At the HSE06 (relaxed in HSE06) level, amorphous InGaZnO₄ containing an O_i defect (at a site where it rests at charge 0 as a peroxide ion, with O bonded to Ga at 1.86 Å, and O bonded to Zn at 2.01 Å, In at 2.15 Å) (remark: a learned potential made the glass; not checked against measurements, and a related check on crystals missed; the RPA puts such levels lower in energy; one site in one model) shows a (0/−2) thermodynamic transition level below the conduction band edge of 0.97 eV.
According to r²SCAN, an interstitially incorporated O₂ molecule in amorphous-phase Ga₂O₃ (site bordering a void, geometry at charge 0: spin-triplet O₂, both O atoms without metal bonds) (remark: a learned potential made the glass; not checked against measurements, and a related check on crystals missed; one site in one model) has a (0/−2) thermodynamic transition level below the conduction band edge of 0.69 eV, a (0/−1) thermodynamic transition level below the conduction band edge of 0.66 eV and a (−1/−2) thermodynamic transition level below the conduction band edge of 0.73 eV.
According to DD-PBE0, O interstitial in amorphous In-Ga-O (In:Ga = 2:1) (at a site where it rests at charge 0 as a peroxide ion, with O bonded to Ga at 2.03 Å, In at 2.17 Å, In at 2.58 Å, and O bonded to Ga at 2.13 Å, In at 2.23 Å) (remark: a learned potential made the glass; not checked against measurements, and a related check on crystals missed; a single hole may be bound too weakly; one site in one model) has a (0/−1) thermodynamic transition level below the conduction band edge of 0.05 eV, a (−1/−2) thermodynamic transition level below the conduction band edge of 1.53 eV, a (0/−1) thermodynamic transition level above the valence band edge of 3.17 eV and a (−1/−2) thermodynamic transition level above the valence band edge of 1.68 eV.
According to HSE06 (relaxed in HSE06), one N atom replacing one O atom in amorphous In-Ga-Zn oxide (In:Ga:Zn atomic ratio 4:2:3) (O site with d(O–Ga) = 1.85 Å and d(O–In) = 2.09, 2.14 Å in the defect-free cell) (remark: a learned potential made the glass; not checked against measurements, and a related check on crystals missed; the RPA puts such levels lower in energy; one site in one model; includes a lasting rearrangement of the glass) has a (+1/−1) thermodynamic transition level below the conduction band edge of 0.79 eV.
According to r²SCAN, one N atom replacing one O atom in amorphous In-Ga-Zn oxide (In:Ga:Zn atomic ratio 3:1:1) (at the oxygen site bound to gallium at 1.85 and 1.95 Å and to indium at 2.16 Å before defect formation) (remark: a learned potential made the glass; not checked against measurements, and a related check on crystals missed; the RPA puts such levels lower in energy; one site in one model; in a larger cell the conduction band may take its electrons) has a (+1/−1) thermodynamic transition level below the conduction band edge of -0.26 eV.
At the r²SCAN level, amorphous indium zinc oxide (1:3 In:Zn) with one O replaced by N (at the oxygen position bound to zinc at 1.98, 2.03 and 2.04 Å and to indium at 2.06 Å before defect formation) (remark: a learned potential made the glass; not checked against measurements, and a related check on crystals missed; the RPA puts such levels lower in energy; one site in one model) shows a (+1/−1) thermodynamic transition level below the conduction band edge of 0.33 eV.
At the HSE level, oxygen interstitial defect in amorphous In-Ga-Zn oxide of metal composition In:Ga:Zn = 3:1:2 (site that forms a peroxide in charge state 0, with one O bonded to In at 2.12 and 2.20 Å and the other to Zn at 2.03 Å and In at 2.19 and 2.27 Å) (remark: a learned potential made the glass; not checked against measurements, and a related check on crystals missed; the RPA puts such levels lower in energy; one site in one model) shows a (0/−2) thermodynamic transition level below the conduction band edge of 0.74 eV.
According to HISS, O interstitial in amorphous In-Ga-O (In:Ga = 1:1) (at a site where it rests at charge 0 as a peroxide ion, with O bonded to Ga at 1.97 Å, In at 2.23 Å, In at 2.53 Å, and O bonded to Ga at 1.85 Å, In at 2.34 Å) (remark: a learned potential made the glass; not checked against measurements, and a related check on crystals missed; a single hole may be bound too weakly; one site in one model) has a (0/−1) thermodynamic transition level below the conduction band edge of 0.26 eV, a (−1/−2) thermodynamic transition level below the conduction band edge of 2.28 eV, a (0/−1) thermodynamic transition level above the valence band edge of 3.28 eV and a (−1/−2) thermodynamic transition level above the valence band edge of 1.25 eV.
According to HSE06 (relaxed in HSE06), amorphous indium zinc oxide (5:1 In:Zn) with one O replaced by N (mean value over the sites) (remark: a learned potential made the glass; not checked against measurements, and a related check on crystals missed; the RPA puts such levels lower in energy) has a (+1/−1) thermodynamic transition level below the conduction band edge of 0.15 eV.
According to HISS, H interstitial in amorphous In-Ga-O (In:Ga = 3:1) (N = 180 atoms, sample 4) (remark: a learned potential made the glass; not checked against measurements) has a depth of the (+1/-1) level below the conduction band edge with each charge state at its most stable site and only the hydride counted at -1 of -0.69 eV and an E_C − ε(+1/-1) with each charge state at its lowest-energy site of -0.57 eV.
According to DD-PBE0, O interstitial in amorphous In-Zn-O (In:Zn = 2:1) (site with a peroxide configuration at q = 0, one O bonded to two In (2.11, 2.23 Å), the other to Zn (1.97 Å) and In (2.20 Å)) (remark: a learned potential made the glass; not checked against measurements, and a related check on crystals missed; one site in one model) has a (0/−2) thermodynamic transition level below the conduction band edge of 0.64 eV and a (0/−2) thermodynamic transition level above the valence band edge of 1.97 eV.
According to r²SCAN, one N atom replacing one O atom in amorphous In-Ga-Zn oxide (In:Ga:Zn atomic ratio 4:1:1) (O site with bonds of 1.98 Å to Ga, 2.05 Å to Zn, and 2.11 and 2.21 Å to In before substitution) (remark: a learned potential made the glass; not checked against measurements, and a related check on crystals missed; a single hole may be bound too weakly; one site in one model; may include the glass's own relaxation) has a (0/−1) thermodynamic transition level below the conduction band edge of 0.65 eV and a (0/−1) thermodynamic transition level above the valence band edge of 0.63 eV.
At the HISS level, one F atom replacing one O atom in amorphous In-Ga-Zn oxide (In:Ga:Zn atomic ratio 1:4:1) (at the oxygen site bound to gallium at 1.81 and 1.87 Å and to zinc at 1.94 Å before defect formation) (remark: a learned potential made the glass; not checked against measurements; one site in one model) shows a (+1/−1) thermodynamic transition level below the conduction band edge of -0.13 eV.
According to DD-PBE0, an O vacancy in amorphous Ga-Zn oxide (Ga:Zn = 2:1) (168-atom sample no. 5) (remark: a learned potential made the glass; not checked against measurements; corrected for the glass's own relaxation) has an E_C − ε(+2/0) with each charge state at its lowest-energy site of 0.76 eV.